Compound	Symmetry	Case	Functional	Remark	Result
(010) monoclinic Ti₂W₂C₃ surface	C2/m, No. 12	7.6-Å-thick slab	SCAN+rVV10	doubtful: it includes the strain energy of another functional's geometry	surface energy σ 3.70 J m-2
tetragonal La₅TlSe₄	I4/m, No. 87	-	r2SCAN	-	density of states within about 0.4 eV of the Fermi energy 0.463 states/eV per atom
(100) tetragonal CaPt₂AlSi surface	P4/nmm, No. 129	12.4-Å-thick slab	PBEsol	-	surface energy σ 1.23 J m-2
hexagonal Pb₆SeS₅	P6̄2m, No. 189	-	r2SCAN	-	heat of formation -0.61 eV atom⁻¹
Hf₃RhCo₂Al₃	-	thin (101̄0)-oriented layer, around 12 Å in thickness, indices relative to the ordered structure's axes	PBEsol	-	density of states within about 0.2 eV of the Fermi energy 0.756 states/eV per atom
(100) tetragonal CoPdP surface	P4/nmm, No. 129	5.3-Å-thick slab	LDA	doubtful: it includes the strain energy of another functional's geometry	surface energy σ 2.11 J m-2
NbMoNi2Al4	P-4m2	-	r2SCAN	-	unit-cell parameter a 3.691 Å; c 8.306 Å
rhombohedral HfTi₄C₂N₃	R3m, No. 160	neutral V_{Hf} defect, 40 atoms per supercell	r2SCAN	-	mean outward relaxation of the nearest neighbours around the defect 0.068 Å; max. displacement of host atoms 0.096 Å
(010) monoclinic Pd₅Zn₆ surface	C2/m, No. 12	12.8-Å-thick slab	HISS	doubtful: it includes the strain energy of another functional's geometry	surface energy σ 1.13 J m-2
Mg2RhSn	P63/mmc	Pd substituting for Rh, 1 in 8	BEEF-vdW	doubtful: it includes the strain energy of another functional's geometry	substitution energy -0.06 eV
monoclinic Ba₃Pd₃Cu	C2/m, No. 12	-	HSE06	doubtful: it includes the strain energy of another functional's geometry	heat of formation -0.54 eV atom⁻¹
hexagonal Zr₁₀In₃Bi₃	P6̄2m, No. 189	neutral Nᵢ defect, 32-atom supercell, referenced to the pure elements	PBEsol	-	formation energy E_f -4.08 eV